Computed values

- initially clean Mo(110) surface with Cl at a coverage of 1.2 × 10¹⁴ cm⁻², recoil ejection of Cl from the surface, individual trajectory of chlorine recoiling perpendicularly outward from the very top of the slab, initial kinetic energy 4.639 eV, 3 Cl–Mo bonds to the surface, 0 K, 0.84 nm² cell: r2SCAN molecular dynamics out-of-plane kinetic energy of the chlorine atom at 10.36 fs 4.01 eV, out-of-plane kinetic energy of the chlorine atom at 22.64 fs 2.95 eV, out-of-plane kinetic energy of the chlorine atom at 37.2 fs 2.03 eV, out-of-plane kinetic energy of the chlorine atom at 51.69 fs 1.45 eV, out-of-plane kinetic energy of the chlorine atom at 72.54 fs 1.00 eV, out-of-plane kinetic energy of the chlorine atom at 97.24 fs 0.74 eV
- HCl-dosed clean amorphous InGaZnO<sub>4</sub>, 6.0 HCl/nm², recoil ejection of Cl from the surface, single recoil event of 5.093 eV, Cl knocked outward at 0° to the surface normal, starting 0.59 Å below the highest atom, 1 Cl-Zn bond to the substrate, 1.16 nm² supercell at 0 K: r2SCAN molecular dynamics (remark: a learned potential made the glass) out-of-plane kinetic energy of the chlorine atom at 10.3 fs 4.63 eV, out-of-plane kinetic energy of the chlorine atom at 20.8 fs 3.74 eV, out-of-plane kinetic energy of the chlorine atom at 32.8 fs 2.83 eV, out-of-plane kinetic energy of the chlorine atom at 46.3 fs 2.06 eV, out-of-plane kinetic energy of the chlorine atom at 62.8 fs 1.47 eV, out-of-plane kinetic energy of the chlorine atom at 80.8 fs 1.13 eV